ZnCN₂ [R-3m] / a calculation of effective masses (r2SCAN on HSE06's structure, without spin-orbit coupling) / avg. mh* 0.86 m_0 / electron effective mass for density of states calculations 1.41 m_0 / m*e along the lightest axis 0.51 m_0 / largest principal value of the conduction-band effective mass tensor 0.78 m_0 / vertical energy gap from the conduction band edge to the next band up 4.47 eV / hole DOS mass 7.73 m_0
NaHgSbSe₃ [P2₁3] / r2SCAN+rVV10 / ρ_calc 5.27 g/cm³ / E_compound − E_competing phases 59 meV/atom / cohesive energy 2.66 eV/atom
antiperovskite Ca₃GeN / linear response in PBEsol / electron-phonon mass enhancement parameter λ 0.42
NiMnF₆ [R-3] / r²SCAN / maximum atomic magnetic moment μ_max 2.51 μB / magnetization 0.64 T / energetic preference for ferromagnetism over the lowest-lying alternative ordering 1 meV per magnetic atom; vs lab value: saturation moment per atom 0.569 μB (LiSbF6 type, 4.2 K, magnetization vs 1/H)
rock-salt TlBr [Fm-3m] / G0W0 with spin-orbit coupling / calculated band gap Eg 3.22 eV; vs lab value: TlBr (cubic, Pm-3m): band gap 2.68 eV (298 K)
scheelite-type NaIO4 [I41/a] / r²SCAN / static k value 8.1; vs lab value: static permittivity 6.3 (scheelite structure, polycrystal, 298 K)
Hg2HfCl6 [I-4] / r2SCAN+rVV10 / ΔHf -1.46 eV/atom
PdPS [P2₁/c] / r²SCAN / ρ_calc 5.30 g/cm³ / cohesive energy 3.96 eV/atom; vs lab value: PdPS (PdPS type, Pbcn): density 5.23 g/cm³ (298 K, X-ray density)